{"formula": "single Sn adatom on the W(100) surface", "xc": "r²SCAN+rVV10", "remark": "the slab's magnetism may be an artefact", "ΔEex (exchange with a surface atom) [eV]": 1.271}
{"formula": "a single Hf adatom on Mo(100)", "xc": "GGA-PBEsol", "remark": "probably depends on the cell's size", "ΔEex (exchange with a surface atom) [eV]": -0.454}